First-principles data

crystal, case, method, result
Ti(N(CH3)2)3Cp adsorbed on Si-terminated C54-TiSi2(111) precovered with 4.4 I per nm², A = 1.82 nm², rev-vdW-DF2, q_Bader(ads) 0.01 e; ΔWF on adsorption -0.28 eV; highest-frequency harmonic mode of the adsorbate 3150 cm-1
ZB GaAs, "Si-vacancy pair (SiGa–VGa), ground-state structure at each charge state q", DD-r2SCAN, "relaxation volume in charge state -2 with the Fermi level at the valence band maximum -17.6 Å^3; relaxation volume for q = -2, EF at the CBM -54.1 Å^3; (dE_f/dε_∥)_min over orientations, (001) biaxial strain, tension positive, q = -2, EF = E_VBM 82 meV/%; max. slope of formation energy vs. (001) biaxial tensile strain across orientational variants of the defect, q = -2, EF = VBM 100 meV/%; dE_f/dε for uniaxial stress ∥ [110] (ε > 0 in tension, q = -2, EF = E_VBM, min. over orientations) 35 meV/%; strain coefficient of the formation energy (tension positive) for uniaxial loading along [110] with free lateral relaxation, most positive over orientations, charge -2, Fermi level at EV 50 meV/%"